First-principles data

W2MoSi6 (space group C2/m), Al replacing Si (next to 3 Mo, 5 Si and 2 W), 1 in 18; DFT (PBE); lattice parameter along the a axis 8.546 Å; cell length b 3.224 Å; lattice parameter c 9.679 Å; mean dopant-site bond length (CN = 10) 2.652 Å; lattice volume change on a per-atom basis 0.561 %
SnGeSb4Se8, two-dimensional structure; DFT (PBEsol); lattice parameter along the a axis 3.991 Å; cell length b 6.923 Å; vertical distance between the top and bottom atoms 10.45 Å
L12 TiPt3 (space group Pm-3m), Ag replacing Pt, 1 in 24; DFT (PBEsol); lattice parameter along the a axis 3.902 Å; mean dopant-site bond length (CN = 12) 2.778 Å; lattice volume change on a per-atom basis 0.328 %
SiGe5N8 (space group Pm), C replacing N (site 5 of 8), 1 in 16; DFT (PBE); lattice parameter along the a axis 8.020 Å; cell length b 3.090 Å; lattice parameter c 8.078 Å; mean dopant-site bond length (CN = 3) 1.898 Å; lattice volume change on a per-atom basis 1.091 %
Si5C (space group I-4m2); DFT (PBEsol); lattice parameter along the a axis 3.570 Å; lattice parameter c 15.41 Å
Ge3Si (space group P-4m2), P substituting for Si, 1 in 8; DFT (PBEsol); lattice parameter along the a axis 3.983 Å; lattice parameter c 5.613 Å; mean dopant-site bond length (CN = 4) 2.425 Å; lattice volume change on a per-atom basis 0.444 %
Li4RhH4 (space group I4/m), O substituting for H, 1 in 16; DFT (PBEsol); lattice parameter along the a axis 6.261 Å; lattice parameter c 3.997 Å; average distance from the dopant site to its nearest neighbor 1.821 Å; lattice volume change on a per-atom basis 0.270 %
layered alpha-lithium metaaluminate; DFT (PBEsol); lattice parameter along the a axis 2.803 Å; lattice parameter c 14.19 Å; crystal density 3.401 g cm⁻³; mean nearest-neighbour distance 1.962 Å; minimum nearest-neighbour distance 1.915 Å; vs measured: a = 2.8, c = 14.216 Å (α), density = 3.41 g/cm³ (α)